CsCl-type RuSi in Pm3̄m
functional: PET-OMAD-S (machine-learned potential)
mean atomic volume: 12.3 Å3/atom